First-principles data

[HSE12s] Cd1 K2 Si1 Te4, thin film exposing the (100) face, ~13 Å thick, indexed on the ordered crystal's axes, outermost Te replaced by Se: theoretical smallest direct gap = 2.317 eV